First-principles data

HfTi₂PdNi₃As₄ (Pm, #6) / DFT-HSE06 / atomic volume: 15.4 Å3/atom
RuCo₆ (C2/m, #12) / DFT-PBEsol / ΔHf: 0.12 eV/atom
Cd₅HgSe₃Te₃ (P3m1, #156) / SevenNet-l3i5 (machine-learned potential) / ΔHf: -0.47 eV/atom
SrPdSb (P6₃/mmc, #194) / DFT-r2SCAN / unit cell dimension a: 4.538 Å / c-axis length: 9.210 Å / crystallographic density Dx: 6.386 g/cm3 / mean nearest-neighbour (NN) spacing: 2.909 Å
LaZnGeI (R-3m), +3.6% biaxial strain in the (0001) plane, other dimensions held / rev-vdW-DF2 / strain energy per atom: 20.41 meV atom⁻¹ / mean biaxial stress (tension positive): 3.133 GPa
ordered HgSe₀.₇₅S₀.₂₅ (Pm, #6) / MVS / median photon energy of the optical transitions: 5.106 eV
HfSi (P6₃/mmc, #194) / DFT (LDA) / ΔHf: -0.12 eV/atom; vs experiment: HfSi (Pnma): formation enthalpy -34 kcal/mol, or -0.737 eV/atom (298 K, listed as formation energy)
HfZrCr4 (P-3m1) / MACE-MPA-0 (machine-learned potential) / ΔHf: -0.05 eV/atom